First-principles data

At the optB88-vdW//rev-vdW-DF2 level, ligand loss from adsorbed Mo(N(CH₃)₂)4 to adsorbed Mo(N(CH₃)₂)3 plus adsorbed N(CH₃)₂ on the (321) face of molybdenum precovered with 10.8 O per nm² (cell cross-section 1.67 nm^2) (remark: the same calculation in rev-vdW-DF2 missed its lab check on clean surfaces' barriers; the layer rearranges into a higher form than its reference, and a lower one may exist; the barrier may be far too high, as the path may not begin at the reactant's lowest pose) shows an activation energy (Ea) relative to the adsorbed reactant state of 0.60 eV.
At the optB88-vdW//rev-vdW-DF2 level, Al(CH₃)₃F* → Al(CH₃)₃* + F* on Al/Ru-terminated RuAl(110) (remark: the same calculation in rev-vdW-DF2 missed its lab check; a bond is so stretched that an adsorbate may be little more than its pieces; only an estimate, as no saddle converged) shows an activation energy (Ea) relative to the adsorbed reactant state of 0.23 eV.
According to r²SCAN+rVV10//rev-vdW-DF2, the reaction Ru(cymene)(chd)* → Ru(cymene)* + chd* on Ru(0001) precovered with 10.1 H per nm² (1.59 nm² cell, chd: 1,3-cyclohexadiene, cymene: p-cymene) (remark: the same calculation in rev-vdW-DF2 missed its lab check on clean surfaces' barriers; the layer rearranges into a higher form than its reference, and a lower one may exist; the search may have missed a lower arrangement of the layer; the path may rise further; only an estimate, as no saddle converged) has an activation energy (Ea) relative to the adsorbed reactant state of 1.37 eV.
At the optB88-vdW//rev-vdW-DF2 level, the reaction Co(iPr-amd)2* → Co(CH3CH(CH3)NC(CH2)NCH(CH3)CH3)(iPr-amd)* + H* on Si-terminated CoSi2(111) precovered with 4.0 I per nm² (1.49 nm² cell, iPr-amd: N,N'-diisopropylacetamidinate) (remark: the same calculation in rev-vdW-DF2 missed its lab check on clean surfaces' barriers) shows an activation energy (Ea) relative to the adsorbed reactant state of 1.69 eV.
According to r²SCAN+rVV10//rev-vdW-DF2, the reaction AlH3(N(CH3)3)* → AlH2(N(CH3)3)* + H* on Al-terminated Ni2Al3(10-11) (remark: the same calculation in rev-vdW-DF2 missed its lab check) has an activation energy (Ea) relative to the adsorbed reactant state of 0.61 eV and a transition-state energy referenced to the vapor-phase reactant of -1.81 eV.
According to r²SCAN+rVV10//rev-vdW-DF2, the reaction CCHCHCHC* → CHCHC* + CHC* on Rh(211) precovered with 5.6 O per nm² (1.07 nm² cell) (remark: the same calculation in rev-vdW-DF2 missed its lab check on clean surfaces' barriers; the layer rearranges into a higher form than its reference, and a lower one may exist; the search may have missed a lower arrangement of the layer; the slab's lower magnetic state isn't used) has an activation energy (Ea) relative to the adsorbed reactant state of 1.69 eV, an Ea,rev (from separately adsorbed products) of 0.94 eV and a change in transition-state energy from the clean surface, with both energies relative to the gas of 1.16 eV.
According to r²SCAN+rVV10//rev-vdW-DF2, Si₂Cl₆* dissociation into SiCl₂SiCl₃* and Cl* on Si-terminated TaSi₂(101̄2) with 6.5 preadsorbed Br atoms per nm² (cell cross-section 1.53 nm^2) (remark: the same calculation in rev-vdW-DF2 missed its lab check on clean surfaces' barriers; the barrier may be too high, as the path starts above the reactants' lowest state; the layer rearranges into a higher form than its reference, and a lower one may exist; DFT didn't follow the whole path) has an activation energy (Ea) relative to the adsorbed reactant state of 2.54 eV, a transition-state energy referenced to the vapor-phase reactant of 2.05 eV and a change in transition-state energy from the clean surface, with both energies relative to the gas of 2.18 eV.
At the RPBE//rev-vdW-DF2 level, the reaction cyclo[CCCCHCHCH]* → CCHCHCHCC* on Si/Ti-terminated C54-TiSi2(131) (axes a < b < c) shows an activation energy (Ea) relative to the adsorbed reactant state of 1.43 eV.
At the RPBE//rev-vdW-DF2 level, MoOCl₄* dissociation into MoOCl₃* and Cl* on Si-terminated Mo₃Si(110) with 14.8 preadsorbed H atoms per nm² (cell cross-section 1.35 nm^2) (remark: the layer rearranges into a higher form than its reference, and a lower one may exist; it may split as it lands; the saddle has no imaginary mode on a rigid slab) shows an activation energy (Ea) relative to the adsorbed reactant state of 0.13 eV.
At the r²SCAN+rVV10//rev-vdW-DF2 level, the cleavage of HCHO* into HCO* and H* on the Al/Cu-terminated (101) surface of θ-phase CuAl₂ (remark: the same calculation in rev-vdW-DF2 missed its lab check) shows an activation energy (Ea) relative to the adsorbed reactant state of 1.16 eV and a transition-state energy referenced to the vapor-phase reactant of -0.65 eV.
According to r²SCAN+rVV10//rev-vdW-DF2, breakdown of Ni(CH₃)Cl already adsorbed on nickel (111) into NiCl* and CH₃* (remark: the same calculation in rev-vdW-DF2 missed its lab check) has an activation energy (Ea) relative to the adsorbed reactant state of 0.35 eV.
At the r²SCAN+rVV10//rev-vdW-DF2 level, the cleavage of AlClI₂* into AlI₂* and Cl* on Al/Cu-terminated η2-CuAl(001) (setting with b shortest and a longest) (remark: the same calculation in rev-vdW-DF2 missed its lab check) shows an activation energy (Ea) relative to the adsorbed reactant state of 0.48 eV and a transition-state energy referenced to the vapor-phase reactant of -2.05 eV.